DFT-PBEsol gives YGaN2 [P-4m2] (-0.75% biaxial strain in the (110) plane) an out-of-plane strain normal to (110) of 1.062 %.